DFT results

compound	symmetry	theory	remark	E_form [eV atom⁻¹]
ordered Zr0.5Ti0.5N	R-3m	rSCAN	doubtful: it includes the strain energy of another functional's geometry	-1.91